DFT results

r2SCAN+rVV10 run on Pbcn HfO2 doped with W on 12.5% of cation sites, charge-compensated by vacancies on 6.25% of cation sites, fully relaxed Hf26W4O64 supercell, one special quasi-random structure (remark: not checked against measurements) finished: energy relative to the polar Pca21 phase = 4.5 meV per formula unit
GGA-PBEsol run on tetragonal (P42/nmc) Hf0.5Zr0.5O2 with Lu on 12.5% of the cation sites and Nb on 12.5% of the cation sites, stress-free, one quasi-random Hf12Zr12Lu4Nb4O64 cell (remark: the same calculation in r2SCAN+rVV10 missed its lab check) finished: energy relative to the polar Pca21 phase = 10.8 meV per formula unit
r2SCAN meta-GGA run on antipolar Pbca-ZrO2 with 6.25% of the host cations replaced by dysprosium and 1.56% of the oxygen sites left vacant to compensate, fully relaxed Zr30Dy2O63 supercell, one special quasi-random structure (remark: not checked against measurements) finished: energy relative to the polar Pca21 phase = -5.2 meV per formula unit
DFT-LDA run on monoclinic (P21/c) HfO2 with Al on 12.5% of the cation sites and compensating vacancies on 3.12% of the O sites, with the dopants clustered on neighbouring sites, fully relaxed Hf28Al4O62 supercell (remark: not checked against measurements) finished: energy relative to the polar Pca21 phase = -41.1 meV per formula unit
DFT-LDA run on ZrO2 with the monoclinic P21/c structure, Lu acceptors on 12.5% of the cation sublattice, O-site vacancies (3.12%) providing charge compensation, fully relaxed Zr28Lu4O62 supercell, one special quasi-random structure (remark: not checked against measurements) finished: energy relative to the polar Pca21 phase = -24.0 meV per formula unit
GGA-PBEsol run on antipolar orthorhombic (Pbca) HfO2 with Zr on 50% of the cation sites, with the dopants filling adjacent cation planes in turn, normal to the polar phase's c axis, fully relaxed Hf16Zr16O64 supercell (remark: not checked against measurements) finished: energy relative to the polar Pca21 phase = -13.9 meV per formula unit
r2SCAN meta-GGA run on t-phase ZrO2 (space group P42/nmc) with 3.12 cation% Si, fully relaxed Zr31SiO64 supercell, one special quasi-random structure (remark: the same calculation in r2SCAN+rVV10 missed its lab check) finished: energy relative to the polar Pca21 phase = -14.7 meV per formula unit
DFT-LDA run on Hf0.5Zr0.5O2 with the monoclinic P21/c structure, Sb acceptors on 6.25% of the cation sublattice, O-site vacancies (1.56%) providing charge compensation, fully relaxed Hf15Zr15Sb2O63 supercell, one special quasi-random structure (remark: not checked against measurements) finished: energy relative to the polar Pca21 phase = -27.4 meV per formula unit
HSE06 on r2SCAN+rVV10 geometries run on antipolar Pbca phase of ZrO2 with 6.25% of the cations replaced by Y, another 3.12% by Ge and 1.56% of the O atoms removed for charge compensation, fully relaxed Zr29Y2GeO63 supercell, one special quasi-random structure (remark: not checked against measurements) finished: energy relative to the polar Pca21 phase = 1.8 meV per formula unit
GGA-PBEsol run on antipolar Pbca-HfO2 with 3.12% of the host cations replaced by lead and 1.56% of the oxygen sites left vacant to compensate, fully relaxed Hf31PbO63 supercell, one special quasi-random structure (remark: not checked against measurements) finished: energy relative to the polar Pca21 phase = -13.1 meV per formula unit
DFT-LDA run on tetragonal (P42/nmc) phase of HfO2 doped with Sr on 6.25% of cation sites, with 3.12% of the O sites vacant for charge compensation, fully relaxed Hf30Sr2O62 supercell, one special quasi-random structure (remark: the same calculation in r2SCAN+rVV10 missed its lab check; the tetragonal cell is distorted, and is tetragonal only on average) finished: energy relative to the polar Pca21 phase = -21.2 meV per formula unit
r2SCAN+rVV10 run on ZrO2 with the monoclinic P21/c structure, Bi acceptors on 6.25% of the cation sublattice, O-site vacancies (1.56%) providing charge compensation, fully relaxed Zr30Bi2O63 supercell, one special quasi-random structure (remark: not checked against measurements) finished: energy relative to the polar Pca21 phase = -16.7 meV per formula unit
HSE06 on r2SCAN+rVV10 geometries run on antipolar Pbca phase of Hf0.5Zr0.5O2 with 6.25% of the cations replaced by Gd, another 3.12% by Ti and 1.56% of the O atoms removed for charge compensation, fully relaxed Zr15Hf14Gd2TiO63 supercell, one special quasi-random structure (remark: not checked against measurements) finished: energy relative to the polar Pca21 phase = -3.8 meV per formula unit
HSE06 on r2SCAN+rVV10 geometries run on P21/c monoclinic phase of HfO2 with Lu dopants on 12.5% of cation sites and Ta co-dopants on 12.5%, fully relaxed Hf24Lu4Ta4O64 supercell, one special quasi-random structure (remark: not checked against measurements) finished: energy relative to the polar Pca21 phase = -54.9 meV per formula unit
DFT-LDA run on vacancy-compensated P21/c ZrO2 with 6.25 cation% Y and 1.56% of the O sites empty (dopants filling adjacent cation layers in sequence, layer normal along c of the polar phase), fully relaxed Zr30Y2O63 supercell (remark: not checked against measurements) finished: energy relative to the polar Pca21 phase = -29.6 meV per formula unit
HSE06 on r2SCAN+rVV10 geometries run on monoclinic (P21/c) Hf0.5Zr0.5O2 with Al on 6.25% and Ga on 6.25% of cation sites and compensating vacancies on 3.12% of O sites, fully relaxed Hf14Zr14Al2Ga2O62 supercell, one special quasi-random structure (remark: not checked against measurements; the polar phase is strongly distorted) finished: energy relative to the polar Pca21 phase = -60.8 meV per formula unit
HSE06 on r2SCAN+rVV10 geometries run on HfO2 with the monoclinic P21/c structure, Cd acceptors on 3.12% of the cation sublattice, O-site vacancies (1.56%) providing charge compensation, fully relaxed Hf31CdO63 supercell, one special quasi-random structure (remark: not checked against measurements) finished: energy relative to the polar Pca21 phase = -68.7 meV per formula unit
r2SCAN+rVV10 run on antipolar orthorhombic (Pbca) Hf0.5Zr0.5O2 with Ga on 3.12% of the cation sites and F on 1.56% of the anion sites, stress-free, one quasi-random Zr16Hf15GaO63F cell (remark: not checked against measurements) finished: energy relative to the polar Pca21 phase = -12.3 meV per formula unit
r2SCAN meta-GGA run on P42/nmc-phase HfO2 with 6.25% Ce on the cation sublattice, dopants filling neighbouring cation planes one by one, the planes normal to the c axis of the polar phase, fully relaxed Hf30Ce2O64 supercell (remark: the same calculation in r2SCAN+rVV10 missed its lab check) finished: energy relative to the polar Pca21 phase = 66.6 meV per formula unit
r2SCAN+rVV10 run on P42/nmc tetragonal ZrO2 containing 3.12% lutetium and 3.12% tantalum on the metal sites, fully relaxed Zr30LuTaO64 supercell, one special quasi-random structure (remark: this method missed its lab check) finished: energy relative to the polar Pca21 phase = 26.5 meV per formula unit
HSE06 on r2SCAN+rVV10 geometries run on Gd/F co-doped o-Hf0.5Zr0.5O2 (nonpolar Pbcn, Gd on 3.12% of cation sites, F on 1.56% of anion sites), fully relaxed Zr16Hf15GdO63F supercell, one special quasi-random structure (remark: not checked against measurements) finished: energy relative to the polar Pca21 phase = 28.0 meV per formula unit
DFT-LDA run on antipolar o-ZrO2 (Pbca) with uncompensated V_O on 4.69% of O sites, fully relaxed Zr32O61 supercell (remark: not checked against measurements) finished: energy relative to the polar Pca21 phase = -17.8 meV per formula unit
GGA-PBEsol run on tetragonal (P42/nmc) HfO2 with Zr on 75% of the cation sites, stress-free, one quasi-random Zr24Hf8O64 cell (remark: the same calculation in r2SCAN+rVV10 missed its lab check) finished: energy relative to the polar Pca21 phase = 38.2 meV per formula unit
GGA-PBEsol run on tetragonal HfO2 (P42/nmc) with cation sites 6.25% occupied by Y and O sites 1.56% vacant for compensation and 1.56% vacant uncompensated, fully relaxed Hf30Y2O62 supercell, one special quasi-random structure (remark: the same calculation in r2SCAN+rVV10 missed its lab check; the tetragonal cell is distorted, and is tetragonal only on average) finished: energy relative to the polar Pca21 phase = 26.2 meV per formula unit